DFT results

Formula & Symmetry & System & Theory & Calculated band gap [eV] & lab value \\
\hline
SiC & C2/m & - & HSE & 1.17 & SiC (4H, P63mc): band gap = 3.26 eV (indirect) \\
sulfur & P3₁21 & - & B3LYP & 3.29 & S (Fddd): band gap = 2.65 eV (298 K) \\
In₂GaP₃ (indium gallium phosphide) & Imm2 & (010) slab, 12.1 Å film & HSE06@PBE & 1.90 & - \\
(100) N-melilite La₂Si₃N₄O₃ surface & - & 7.8 Å film & HSE03 & 2.51 & - \\
(112̄0) ZnMgSSe surface & R3m & 6.0 Å film & WC & 2.52 & - \\
GeSb₂Se₄ & R3m & 2D slab, 1 layer & HSEsol & 0.26 & - \\
GaAlN₂ (gallium aluminum nitride) & R3m & (112̄0) slab, 4.7 Å film & HSE & 2.55 & - \\
Hf2RuNi & Fm-3m & - & rVV10 & 0.00 & - \\